Q: What does PET-MAD-S 1.6 (machine-learned potential) give for WP (P-6m2)?
A: The shear modulus (Hill average) is 130.5 GPa, the Young's modulus (Hill average) is 334.1 GPa, the elastic constant C11 is 374.2 GPa, the elastic constant C12 is 144.8 GPa, the elastic constant C13 is 198.6 GPa and the elastic constant C33 is 486.6 GPa.

Task: estimate the PET-OMat-S (machine-learned potential) result for Sc3Ru2NiSn3 (P-62m).
Answer: shear modulus (Hill average) 45.20 GPa, Young's modulus (Hill average) 119.9 GPa, elastic constant C11 175.9 GPa, elastic constant C12 99.21 GPa, elastic constant C13 90.42 GPa and elastic constant C33 135.9 GPa

Task: estimate the MACE-MPA-0 (machine-learned potential) result for Nb4V2C3 (P31m).
Answer: shear modulus (Hill average) 72.34 GPa, Young's modulus (Hill average) 196.6 GPa, elastic constant C11 390.0 GPa, elastic constant C12 158.6 GPa, elastic constant C13 152.8 GPa and elastic constant C33 385.6 GPa

Task: estimate the PET-OMAD-S+D3(BJ) (machine-learned potential) result for ordered Mg2SeI1.5Br0.5 (Cm).
Answer: shear modulus (Hill average) 18.22 GPa, Young's modulus (Hill average) 45.80 GPa, highest zone-centre vibration of the computed cell 316.2 cm⁻¹, energy of mixing from Mg2SeI2 and Mg2SeBr2 in the P-3m1 structure 3.431 meV/atom and Poisson's ratio (Hill average) 0.257